First-principles data

[DFT (PBEsol)] InGaAlSb3 [P3m1, trigonal]: isotropic shear modulus μ (Hill approximation) = 25.10 GPa, Young's modulus (Voigt–Reuss–Hill average) = 64.21 GPa, second-order elastic constant C11 = 84.92 GPa, second-order elastic constant C12 = 31.72 GPa, second-order elastic constant C13 = 27.41 GPa, second-order elastic constant C33 = 92.91 GPa
[DFT (PBEsol)] AgCuO [Cmcm, orthorhombic], +1.5% isotropic strain within the (100) plane: effective mass of electrons = 5.05 m0
[DFT (PBEsol)] ordered Si1.5Ge0.5C [Pmm2, orthorhombic], +0.8% isotropic strain within the (010) plane (remark: doubtful: the k-mesh, or the interpolation on it, may be too coarse): ΔE vs. the undeformed cell = 1.379 meV/atom, ⟨σ∥⟩ (tension positive) = 2.345 GPa
[HSE06@PBE] ordered LiTa0.5Nb0.5O3 [P4/m, tetragonal], at a pressure of 4 GPa: calculated energy band gap = 3.96 eV